Computed values

According to r²SCAN+rVV10, LiCaAs in P4/nmm has a rigidity modulus of 38 GPa and a Young's modulus E of 91 GPa.

At the DFT (r2SCAN) level, Ba4Hf2C2O7 in P4/mmm shows a ΔH_f of -2.8 eV per atom.

At the TASK level, Hf2ZrOs4Ir2Al2Si in P-3m1 shows a computed TASK lowest direct band gap minus fundamental band gap of 0.34 eV.

According to DFT (r2SCAN), MgBeHfO4 in Pnma has a computed E_gap of 4.9 eV.